DFT results

Mg2NiIn (P6_3/mmc, hexagonal) | DFT-r2SCAN | nearest neighbours (Ni–In) 2.59 Å | nearest neighbours (Mg–Ni) 2.75 Å
YPdCu4 (F-43m, cubic) | DFT-r2SCAN | nearest neighbours (Cu–Cu) 2.46 Å | nearest neighbours (Pd–Cu) 2.91 Å | nearest neighbours (Y–Cu) 2.91 Å
Ta6NbRu3 (P2_1/m, monoclinic) | DFT-r2SCAN | nearest neighbours (Ta–Ru) 2.70 Å | nearest neighbours (Ta–Ta) 2.74 Å | nearest neighbours (Ta–Nb) 2.76 Å
BaHCl3 (P2_1/c, monoclinic) | r2SCAN+rVV10 | nearest neighbours (H–Cl) 1.38 Å | nearest neighbours (Ba–Cl) 3.03 Å
Nb2Cr3Mn (P6_3/mmc, hexagonal) | DFT-r2SCAN | nearest neighbours (Cr–Cr) 2.35 Å | nearest neighbours (Cr–Mn) 2.52 Å | nearest neighbours (Nb–Mn) 2.85 Å
Na2BaCaBr6 (R3) | r2SCAN+rVV10 | nearest neighbours (Na–Br) 2.86 Å | nearest neighbours (Ca–Br) 2.90 Å | nearest neighbours (Ba–Br) 3.16 Å
MnCrTeO6 (C2/c) | r2SCAN+U | nearest neighbours (Te–O) 1.89 Å | nearest neighbours (Cr–O) 1.95 Å | nearest neighbours (Mn–O) 2.01 Å
fluorite-type americium dioxide | DFT-r2SCAN | nearest neighbours (Am–O) 2.33 Å
YAgSnS3 (Pnma, orthorhombic) | DFT-r2SCAN | nearest neighbours (Ag–S) 2.47 Å | nearest neighbours (Sn–S) 2.62 Å | nearest neighbours (Y–S) 2.73 Å
Fe2CoNi3 (Cmmm, orthorhombic) | DFT-r2SCAN | nearest neighbours (Fe–Co) 2.45 Å | nearest neighbours (Fe–Ni) 2.47 Å | nearest neighbours (Ni–Ni) 2.48 Å
C7H6BrN5 (P-1) | r2SCAN+rVV10 | nearest neighbours (C–H) 1.08 Å | nearest neighbours (N–N) 1.31 Å | nearest neighbours (C–N) 1.33 Å | nearest neighbours (C–C) 1.38 Å | nearest neighbours (C–Br) 1.89 Å
Rb2Ta3S6 (Cmc2_1, orthorhombic) | DFT-r2SCAN | nearest neighbours (Ta–S) 2.47 Å | nearest neighbours (Rb–S) 3.20 Å
Cu7AlSe8 (C2) | DFT-r2SCAN | nearest neighbours (Cu–Se) 2.35 Å | nearest neighbours (Al–Se) 2.40 Å
Pt3In8Ga (Pm-3m, cubic) | DFT-r2SCAN | nearest neighbours (Pt–In) 2.78 Å | nearest neighbours (In–Ga) 2.84 Å
Sr3Ca3As4P2 (P-62m, hexagonal) | r2SCAN+rVV10 | nearest neighbours (P–P) 2.33 Å | nearest neighbours (As–As) 2.48 Å | nearest neighbours (Ca–As) 3.03 Å | nearest neighbours (Sr–P) 3.04 Å
Zr3Pd7 (C2/m, monoclinic) | DFT-r2SCAN | nearest neighbours (Zr–Pd) 2.76 Å | nearest neighbours (Pd–Pd) 2.83 Å